Simulation summary

β-silicon nitride, N_i defect, charge 0, spin 1/2, about Cs symmetry, nucleus: N with 1 N at 1.31 Å and 2 Si at 1.68 to 1.83 Å, part of the defect and with the most spin | PBEsol on HSE06 geometries | ¹⁴N Fermi contact hyperfine constant 6.61 MHz | ¹⁴N anisotropic hyperfine constant b (A∥ = a + 2b) 21.5 MHz | quadrupolar coupling constant C_Q for nitrogen-14 -3.50 MHz | integrated spin magnetization in the atom's Voronoi volume 0.424 electrons
polar orthorhombic (Pca21) Hf0.5Zr0.5O2 with Gd on 6.25% of the cation sites and compensating vacancies on 1.56% of the O sites, (111) film, biaxial strain ε = +1%, one quasi-random cation arrangement in a Hf15Zr15Gd2O63 cell | r2SCAN+rVV10 | mean Born dynamical charge of Gd 4.03 e | mean Born dynamical charge of Hf 5.22 e | mean Born dynamical charge of Zr 5.29 e | mean Born dynamical charge of O -2.63 e
polar orthorhombic (Pca21) HfO2 with Sr on 3.12% of the cation sites and compensating vacancies on 1.56% of the O sites, Hf31SrO63 SQS (one configuration), (111) film strained biaxially by -3%, collective polarization reversal with role reversal of polar and spacer layers | DFT (PBEsol) (remark: the same calculation in r2SCAN+rVV10 missed its lab check; real films switch at far lower fields) | intrinsic coercive field from max. dE/dP along the path, forward switching 11.4 MV/cm | E_c (intrinsic, max. path slope, backward) 14.8 MV/cm
(111)-oriented CoSi2 with a bare surface ending in the atomic planes Si, Co, Si, C atom (bonded to H, N and C; one of 2 alike) of intact adsorbed pyridine, adsorption density 0.91 nm⁻² | r2SCAN ΔSCF on r2SCAN+rVV10 geometries (remark: its lab check passed, but had no case like this) | binding energy of the C 1s photoemission line (zero at the Fermi level, calibrated using one measured line) 285.18 eV
clean Ru(0001), N atom (bonded to 2 C and Hf, and to Ru of the surface; one of 3 alike) of intact adsorbed Hf(NMe2)4, adsorption density 0.99 nm⁻² | r2SCAN ΔSCF on r2SCAN+rVV10 geometries (remark: its lab check passed, but had no case like this) | binding energy of the N 1s photoemission line (zero at the Fermi level, calibrated using one measured line) 398.69 eV
first intermediate in the aqueous cleavage of the Si-F bond of SiH3-F by water, 3 further explicit waters, in pure water, associative path; at this point: adduct | B3LYP-D4/C-PCM | d(Si–F) for the bond to the leaving group 1.670 Å | length of the new Si-O bond 2.375 Å | angle of the new bond relative to the bond to the leaving group 178 deg
neutral Ne atom interacting with a neutral Au atom in vacuum, lowest-lying state found, central collision (b = 0), energy in the centre-of-mass frame | scalar-relativistic LDA (remark: not checked against measurements) | internuclear separation at closest approach for E = 1 eV 1.980 Å | internuclear separation at closest approach for E = 3 eV 1.735 Å | internuclear separation at closest approach for E = 10 eV 1.473 Å | internuclear separation at closest approach for E = 30 eV 1.239 Å | internuclear separation at closest approach for E = 100 eV 0.979 Å | internuclear separation at closest approach for E = 300 eV 0.748 Å
the reaction Ir(cod)(Cp)* → Ir(cyclo[CCH2CH2CHCHCH2CH2CH])(Cp)* + H* on Ir(211), cod: 1,5-cyclooctadiene | r2SCAN+rVV10//rev-vdW-DF2 (remark: this method puts whole depositions too far uphill) | reaction energy for separately adsorbed reactants and products -3.57 eV
the aqueous cleavage of the Si-Si bond of SiH(SiH3)2-SiH3 (a cluster model of silicon) by HF with H3O⁺, 3 further explicit waters, etchant at 1 mol/L, its parts already together, associative path | r2SCAN-D4/SMD//B3LYP-D4 (remark: this method missed its lab check) | Gibbs free energy of the reactant complex relative to the separated reactants at 25 °C 32.2 kJ/mol | relative Gibbs free energy of TS1 (Si-F bond forming and 4 H transfers, 25 °C, separated reactants set to zero) 137.4 kJ/mol | ΔG of the adduct intermediate with respect to the separate reactants at 25 °C 142.9 kJ/mol | ΔG(separated reactants → TS2) at 25 °C (H transfer with Si–Si bond breaking) 152.4 kJ/mol | Gibbs free energy of the product complex relative to the separated reactants at 25 °C -12.2 kJ/mol
cubic vanadium (Im-3m, cubic), H_i defect, lowest-energy site, H coordinated by 4 V, relative to gas-phase H2 | DFT (r2SCAN) (remark: run without spin, though r2SCAN would give the crystal moments) | heat of solution without zero-point correction -0.46 eV | solution energy E_sol including zero-point energy -0.35 eV
electron-attachment-induced cleavage of vapor-phase CF4 into neutral CF3 and the atomic fluorine anion | CCSD(T)//ωB97X-D3(BJ) (remark: not checked against measurements) | thermochemical threshold E_th(0 K) 2.22 eV
orthorhombic potassium graphite (Fddd, orthorhombic), structure optimized with r2SCAN, axes chosen so that c > b > a | PBEsol + Boltzmann transport with a constant mean free path (remark: the same calculation in r2SCAN missed its lab check; so anisotropic that a polycrystal's value can lie far from the mean) | apparent Hall density at T = 295 K based on the magnitude of the average R_H 1.08 ×10²² cm⁻³ | μ_Hall/ℓ (T = 295 K, MFP ℓ in nm) 2.96 cm²/(V s)
a-In–Ga–Zn–O with cation ratio In:Ga:Zn = 2:1:3, O atom (bonded to 2 In and 2 Zn at 1.98 to 2.21 Å), quenched structure 1, no defects | r2SCAN with semicore states (remark: such values missed their lab check; a learned potential made the glass) | ¹⁷O C_Q 2.15 MHz
gas-phase dissociation GaMe(Me-amd) → Ga(Me-amd) + CH3, Me-amd: N,N'-dimethylacetamidinato | r2SCAN-D4//ωB97X-D3(BJ) (remark: not checked against measurements) | BDE at 0 K 1.30 eV
bare W(110), reaction [C2H6N]* + Hf(OtBu)4 → OtBu* + [C2H6N]Hf(OtBu)3 (Hf(OtBu)4 = tetrakis(tert-butoxo)hafnium) at a full inhibitor layer of bis(dimethylamino)dimethylsilane (bound by SiMe2(NMe2)2 → SiC4H12N* + C2H6N*; 1.3 per nm²), 1.48 nm² cell, gas at 10 Pa | transition-state theory on r2SCAN+rVV10 (remark: not checked against measurements; from a constrained structure, not a true saddle; the final products' energy is unknown; with estimated vibrations) | log10 of net reaction events per site per second at 150 °C, disregarding competing reactions -47.8 | log10 of net reaction events per site per second at 250 °C, disregarding competing reactions -40.1 | log10 of net reaction events per site per second at 350 °C, disregarding competing reactions -34.8
a-In–Ga–Zn–O with cation ratio In:Ga:Zn = 1:3:2, Zn atom (neighbours O at 1.90, 1.92, 1.93 and 2.14 Å; nearest metal Zn at 2.84 Å; 2.73 Å from the defect) at interstitial H (charge +1; as a hydroxyl; nearest metals Ga at 2.5 Å, Zn at 2.7 Å, In at 2.8 Å, Ga at 3.4 Å and Ga at 3.4 Å) | DFT (r2SCAN) (remark: not checked against measurements; a learned potential made the glass; without the cell's charged background, about 0.2 eV higher per unit of positive charge; with the core hole its sign may differ) | Zn 1s XPS binding energy shift (initial-state approximation) referenced to the mean of all Zn sites in the defect-free film 0.36 eV | initial-state Zn 1s core-level binding energy shift relative to the same atom in the defect-free structure 0.59 eV
BH2OC(CH3)(CHC(CH3)(O)) on Ni(111) | rev-vdW-DF2 | smallest bond length between B of the adsorbate and Ni of the surface 1.99 Å | smallest bond length between H of the adsorbate and Ni of the surface 1.60 Å | smallest bond length between C of the adsorbate and Ni of the surface 1.99 Å | smallest bond length between O of the adsorbate and Ni of the surface 1.99 Å | maximum B-H bond length within the adsorbate 1.34 Å | B–O bond distance in the adsorbate 1.43 Å
gas-phase ligand-exchange reaction Ga(C2H5)3 + SiH2Cl2 → Ga(C2H5)2Cl + SiH2ClCH2CH3 | CCSD(T)//ωB97X-D3(BJ) (remark: not checked against measurements) | reaction enthalpy ΔH_r (298 K) -67.1 kJ/mol
wurtzite aluminum nitride (P63mc, hexagonal), Au_i defect | r2SCAN with HSE06 band edges (remark: a lower state may be missing; spin-orbit coupling matters here, and is left out; less sure for a partly filled d or f shell; a charge may not be stable; the host's gap may be too narrow) | ε(+1/0) − E_v 4.23 eV | E_c − ε(+1/0) 1.37 eV | ε(0/-1) − E_v 4.27 eV | E_c − ε(0/-1) 1.32 eV
diamond cubic silicon, Ar_i defect, electrically neutral | hybrid DFT (HSE06) | diagonal element of the isotropic on-site force-constant matrix of Ar 10.7 eV/Å²
anatase (titania), Ir_Ti defect, under the most favourable growth conditions for the dopant, Δμ_Ir = -0.66 eV and Δμ_Ti = -7.8 eV relative to the elemental phases | r2SCAN with HSE06 band edges (remark: not checked against measurements) | defect formation energy at mid-gap 1.19 eV
underdense amorphous InGaZnO4 of density 4.75 g/cm³, O atom (bonded to 1 In and 2 Zn; 3.43 Å from the defect) at an O vacancy (charge 0; the missing O was bonded to 2 In and 1 Zn; nearest metals In at 2.1 Å, In at 2.2 Å, Zn at 2.5 Å, Zn at 2.8 Å and Zn at 3.6 Å) | DFT (r2SCAN) (remark: such values missed their lab check; a learned potential made the glass) | ¹⁷O C_Q 5.39 MHz | η (EFG) 0.72
polar orthorhombic (Pca21) HfO2 with Pb on 6.25% of the cation sites and compensating vacancies on 3.12% of the O sites, no applied stress, one SQS realization with cell contents Hf30Pb2O62 | r2SCAN+rVV10 (remark: not checked against measurements) | a-axis lattice parameter 5.262 Å | lattice constant b 5.008 Å | c 5.079 Å
Sc-terminated ScSi(010) with one Si atom 5.4 Å below the surface replaced by W, axes c < a < b | r2SCAN+rVV10 on rescaled rev-vdW-DF2 geometries (remark: the same calculation in rev-vdW-DF2 missed its lab check on pure metals; run without spin, though it may be magnetic) | E_f(W_Si) with respect to solid W and Si 4.03 eV
hexagonal Al3Y intermetallic (P63/mmc, hexagonal), Al-rich by 0.2 at.% | r2SCAN + transition-state theory with r2SCAN vibrations (remark: this method missed its lab check on diffusion in compounds; a lower path may exist) | E_a of Al net-transport diffusivity (not tracer) at 300 °C, ⊥ c 3.07 eV | base-10 logarithm of the in-plane (basal) diffusion coefficient of Al for net transport rather than tracer motion, in cm²/s, at 100 °C -41.3 | base-10 logarithm of the in-plane (basal) diffusion coefficient of Al for net transport rather than tracer motion, in cm²/s, at 300 °C -26.8 | base-10 logarithm of the in-plane (basal) diffusion coefficient of Al for net transport rather than tracer motion, in cm²/s, at 400 °C -22.8 | in-plane (basal) D_0 for net mass transport of Al, non-tracer 2 cm²/s | activation volume of the non-tracer, net-transport diffusivity of Al within the ab plane 0.33 atomic volumes
Zr–N bond cleavage in ZrF3-NHZr(OH)3 (a cluster model of an oxidized zirconium nitride surface) by HF in aqueous solution, plus 3 explicit H2O, etchant conc. 1 M, route beginning with attachment of the incoming group to the metal | LC-ωPBE-D3(BJ)/SMD//B3LYP-D4 (remark: this method missed its lab check; the change with temperature is unreliable; the metal has fewer neighbors than in many solids, so may react far more easily than its film; the metal may hold too few waters; ωB97M-V's barriers on metals are below measured ones; forms with a further bridge, which can be much lower, were left out) | lg(k/s⁻¹) per bond from Eyring theory at 80 °C and c(etchant) = 1 mol/L 3.3
adsorbed SF6 on the NH-terminated TiN(111) surface, with NH groups occupying all of the next N positions, coverage 1.08 per nm², reacted: split into SF4 (unbound) and 2 × F (on Ti), 2 S-F bonds opened | vdW-DF2 (remark: not checked against measurements; an idealized termination; other products may be lower) | energy change on reactive adsorption of the gas-phase molecule (negative if exothermic) -5.01 eV
surface decomposition of SiBrI* to SiBr* + I* on the Si termination of TiSi2(111) in the C54 phase | RPBE//rev-vdW-DF2 (remark: not checked against measurements) | reaction energy for separately adsorbed reactants and products -0.05 eV
BaTiO3 in its perovskite form, (111) film at 0% biaxial strain, space group Cm, pseudocubic axes a ≤ b ≤ c | PBEsol on r2SCAN+rVV10 geometries (remark: not checked against measurements; functionals give different space groups) | mean Born effective charge Z*_aa of O -3.04 e | mean Born charge of oxygen in the b direction -2.98 e | mean oxygen Born dynamical charge along c -2.98 e
rutile TiO2 with 1 Be for Ti and 1 O vacancy in 8 formula units, lowest arrangement found, stress-free, space group P1, the ideal rutile cell's axes a ≤ b | DFT (LDA) (remark: not checked against measurements; the cell is polar, so this may be a frozen ferroelectric's response; undoped rutile TiO2 comes out much too soft; includes local shifts around the defects) | ionic polarization P_ion (nominal charges) 21.5 μC/cm2
4H-SiC (P63mc), interstitial Ti, in its lowest form at each charge | hybrid DFT (HSE06) (remark: not checked against measurements) | formation enthalpy change ΔH_f of the defect (q = +1, E_F = E_VBM) at -1.5% hydrostatic volumetric strain 267 meV | formation enthalpy change ΔH_f of the defect (q = +1, E_F = E_VBM) at +1.5% hydrostatic volumetric strain -258 meV | ΔE_form (-2% biaxial strain, (001) plane, q = +1, E_F at VBM) 934 meV | ΔE_form (+2% biaxial strain, (001) plane, q = +1, E_F at VBM) -705 meV | change in defect formation energy at -1% strain under uniaxial stress along [100] for charge state +1, most favorable orientation, Fermi level at the VBM 231 meV | change in defect formation energy at +1% strain under uniaxial stress along [100] for charge state +1, most favorable orientation, Fermi level at the VBM -127 meV
the gas-phase ion-pair formation e⁻ + BCl3(OMe2) → BCl3⁻ + Me2O⁺ + e⁻ | PBE0-D3(BJ)//ωB97X-D3(BJ) (remark: not checked against measurements) | thermochemical threshold E_th(0 K) 9.48 eV